With RPBE, we obtain for W diffusion along the coincidence interface between Ru (0001) and the Ti-terminated (111) face of TiN (near-coincidence 16:13 cell, rotated through 13.9°, TiN layer under 0.3% and 0.3% in-plane strain) (remark: the same calculation in r2SCAN missed its lab check; an idealized interface) a migration barrier of the pair of substitutional W and a vacancy on Ru sites (along [2-1-10]) of 2.53 eV and a migration barrier of the pair of substitutional W and a vacancy on Ru sites (along [01-10]) of 2.53 eV.